DFT results

- Co$_2$InNi$_2$Sb (space group P-6m2, #187), neutral indium-on-cobalt antisite defect, 36-atom supercell, referenced to the pure elements: PBEsol (remark: not the ground state) formation energy E$_f$ 0.26 eV
- Li3HTeO4 (space group P21/m), neutral O vacancy (next to 1 H), 36-atom cell, from the pure elements: HSE06+D3(BJ) (remark: doubtful: it includes the strain energy of another functional's geometry) formation energy E$_f$ 4.22 eV
- CuGaSe$_4$Si (space group I-4, #82), neutral lithium interstitial, 35-atom supercell, referenced to the pure elements: r2SCAN+D3(BJ)-ATM formation energy E$_f$ -0.13 eV
- GaAl5As3Sb3 (space group Pm), neutral Sb-on-Ga antisite, 48-atom cell, from the pure elements: HSE06 formation energy E$_f$ 2.21 eV
- AgCu$_9$ (space group P4/m, #83), neutral missing copper atom (next to 12 Cu), Cu-rich environment, 30 atoms per supercell: PBEsol formation energy E$_f$ 1.35 eV
- ordered V$_3$Sn$_{0.5}$Ge$_{0.5}$ (space group Pm-3, #200), neutral missing germanium atom, 32-atom supercell, referenced to the pure elements: r2SCAN formation energy E$_f$ 5.24 eV
- AlC$_2$Nb$_2$W (space group P3m1, #156), neutral missing niobium atom (site 4 of 4), 48-atom supercell, referenced to the pure elements: TM (remark: doubtful: it includes the strain energy of another functional's geometry) formation energy E$_f$ 4.74 eV
- ordered Sn$_{0.5}$Ge$_{0.4375}$Si$_{0.0625}$ (space group P3m1, #156), neutral silicon-on-germanium antisite defect (site 6 of 7), 48-atom supercell, referenced to the pure elements: r2SCAN+SOC (remark: doubtful: it includes the strain energy of another functional's geometry) formation energy E$_f$ 0.23 eV
- In4N3As (space group P3m1), neutral N vacancy (site 2 of 3), 32-atom cell, from the pure elements: HSE06 (remark: doubtful: it includes the strain energy of another functional's geometry) formation energy E$_f$ 1.61 eV
- Ga$_2$HgSe$_2$Te$_2$ (space group C2, #5), neutral missing selenium atom, 35-atom supercell, referenced to the pure elements: LDA (remark: doubtful: it includes the strain energy of another functional's geometry) formation energy E$_f$ 2.39 eV
- V3Mo (space group Fm-3m), neutral V vacancy (next to 8 V), 32-atom cell, V-rich: PBEsol formation energy E$_f$ 2.93 eV
- MgPtRhSc (space group F-43m, #216), neutral scandium-on-rhodium antisite defect, 32-atom supercell, referenced to the pure elements: r2SCAN+SOC formation energy E$_f$ 1.62 eV
- HfCu4Al (space group F-43m), neutral Hf-on-Cu antisite, 48-atom cell, from the pure elements: r2SCAN formation energy E$_f$ 1.84 eV
- ordered In$_{0.25}$Ga$_{0.25}$Al$_{0.5}$N (space group P-42c, #112), neutral missing aluminum atom (site 1 of 2), 32-atom supercell, referenced to the pure elements: r2SCAN+rVV10 formation energy E$_f$ 9.49 eV
- N$_2$Zr$_3$ (space group R-3c, #167), neutral missing zirconium atom, N-rich environment, 30 atoms per supercell: PBEsol formation energy E$_f$ 1.73 eV
- RhSi$_3$Y$_3$ (space group P-1, #2), neutral missing yttrium atom (16-fold site), 28-atom supercell, referenced to the pure elements: r2SCAN formation energy E$_f$ 3.78 eV